First-principles data

We ran HISS on H_O in low-density a-InGaZnO4 (5.24 g/cm³) (remark: a learned potential made the glass; not checked against measurements) and found that its standard deviation over sites of the reaction energy per H of filling the vacancy from H2 gas (charge 0 when empty and +1 when filled, Fermi level at the conduction band minimum) is 0.49 eV and its standard deviation over sites of the reaction energy per H of filling the vacancy from H2 gas (charge +2 when empty and +1 when filled, Fermi level at the conduction band minimum) is 0.50 eV.